- amorphous HfO2 film surface with an areal OH density of 6.7/nm², 1-hexyne adsorbed, 1.19 nm² periodic slab model: r2SCAN+rVV10 (remark: one patch of a glass that a learned potential made) minimum H(molecule)–Hf(surface) distance 2.94 Å, net charge of the adsorbed molecule by Bader charge analysis 0.02 e